{"formula": "LaCu2InO4", "sg": "P-1", "case": "Hg substituting for In, 1 in 4", "xc": "r²SCAN", "remark": "doubtful", "ΔE_sub [eV]": 3.28}
{"formula": "Ge1 Mg1 O6 Sn1 Zn1", "sg": "R3", "case": "cadmium substituting for zinc (Cd_Zn), sublattice concentration 1/4", "xc": "PET-OMat-S (machine-learned potential)", "ΔE_sub [eV]": 0.81}
{"formula": "Si4 Ta1 Ti1", "sg": "C2", "case": "antimony substituting for silicon (Sb_Si) (site 1 of 4), sublattice concentration 1/20", "xc": "rev-vdW-DF2", "remark": "doubtful: it includes the strain energy of another functional's geometry", "ΔE_sub [eV]": 2.34}
{"formula": "CaC2-type barium peroxide", "case": "sodium substituting for barium (Na_Ba), sublattice concentration 1/8", "xc": "SevenNet-l3i5 (machine-learned potential)", "ΔE_sub [eV]": 3.32}
{"formula": "C3 Ta4", "sg": "R3m", "case": "chlorine substituting for carbon (Cl_C) (site 1 of 3), sublattice concentration 1/12", "xc": "GGA-PBE", "ΔE_sub [eV]": 4.42}
{"formula": "Mo1 O6 W1", "sg": "P4/nmm", "case": "nitrogen substituting for oxygen (N_O) (next to 1 W), sublattice concentration 1/24", "xc": "GGA-PBEsol", "ΔE_sub [eV]": 4.89}
{"formula": "Pt8In2As", "sg": "P4/mmm", "case": "Pb substituting for In, 1 in 8", "xc": "PET-MAD-S 1.6 (machine-learned potential)", "ΔE_sub [eV]": 1.35}
{"formula": "Co2 Ni1 Si3 V3", "sg": "P3m1", "case": "palladium substituting for nickel (Pd_Ni), sublattice concentration 1/4", "xc": "GGA-PBE", "ΔE_sub [eV]": 0.65}
{"formula": "Mo2 Se3 Te1", "sg": "P3m1", "case": "bismuth substituting for selenium (Bi_Se) (site 3 of 3), -1.5% (0001) epitaxial strain, dopant fraction 1/12", "xc": "PBE+D3(BJ)", "ΔE_sub [eV]": 2.00}
{"formula": "Mo1 S2 Se2 W1", "sg": "P-6m2", "case": "niobium substituting for molybdenum (Nb_Mo), sublattice concentration 1/4", "xc": "optB88-vdW", "ΔE_sub [eV]": -0.95}
{"formula": "wurtzite cadmium sulfide", "case": "arsenic substituting for sulfur (As_S), sublattice concentration 1/24", "xc": "DFT-LDA", "remark": "doubtful: it includes the strain energy of another functional's geometry", "ΔE_sub [eV]": 2.50}
{"formula": "Mg1 O3 Zn2", "sg": "P3m1", "case": "lithium substituting for magnesium (Li_Mg) (site 1 of 2), sublattice concentration 1/6", "xc": "GGA-PBEsol", "ΔE_sub [eV]": 3.32}
{"formula": "silver", "case": "substitutional magnesium dopant (Mg_Ag), sublattice concentration 1/27", "xc": "PET-MAD-S 1.6 (machine-learned potential)", "ΔE_sub [eV]": -0.53}
{"formula": "Pt1 Se4 Ti1", "sg": "P-3m1", "case": "rhodium substituting for platinum (Rh_Pt), sublattice concentration 1/6", "xc": "PET-MAD-S 1.6 (machine-learned potential)", "remark": "doubtful: it includes the strain energy of another functional's geometry", "ΔE_sub [eV]": -0.10}
{"formula": "NbMoN2", "sg": "P-6m2", "case": "W substituting for Mo, 1 in 9", "xc": "GGA-PBEsol", "ΔE_sub [eV]": 0.34}
{"formula": "Ni1 Pt1 Si2", "sg": "Pmc21", "case": "cobalt substituting for nickel (Co_Ni), sublattice concentration 1/8", "xc": "MACE-MPA-0 (machine-learned potential)", "ΔE_sub [eV]": -0.23}